DFT results

Task: estimate the HSE06 hybrid DFT result for an aluminum-on-tin substitution in Pd₈AuSn₂ (P-1) (substitution level 1/6) (remark: doubtful: it includes the strain energy of another functional's geometry).
Answer: ΔE_sub -0.71 eV

Task: estimate the HSE06 hybrid DFT result for the (001) surface of Co₄GaSe₈ (F-43m) (slab thickness = 10.0 Å).
Answer: computed band gap 0.00 eV

Task: estimate the PET-MAD-S 1.6+D3(BJ) (machine-learned potential) result for ordered Cd₀.₈Hg₀.₂S₀.₄Se₀.₆ (R3m).
Answer: min. optical phonon freq. at Γ (imag. as negative) 18.14 cm-1

Task: estimate the PBEsol+DMFT result for a tellurium-on-nickel substitution (site 2 of 2) in trilayer nickelate La₄Ni₃O₈ (substitution level 1/6).
Answer: long-time d-shell moment in the paramagnet (maximum over sites) 0.692 μ_B and largest instantaneous d-shell magnetic moment 1.066 μ_B